At the PBEsol+SOC level, a (001) slab of europium hydride EuH2 (Pnma, no. 62) (10.4 Å film) shows a CBM depth below vacuum of 2.1 eV.
According to r²SCAN+D3(BJ), Hf4ZrSe8Te2 (P3m1) has an a-axis lattice constant of 3.796 angstrom and a lattice parameter c of 31.65 angstrom.
According to r²SCAN+rVV10, a (110) slab of intermetallic SrCa2Zn3 (P4/mmm, no. 123) (5.2 Å film) has a DOS near EF (about ±0.2 eV) of 0.679 states/eV per atom.
According to DFT-HSE06, ScCuSSe (C2/m) has a formation energy from the elements of -1.4 eV/atom.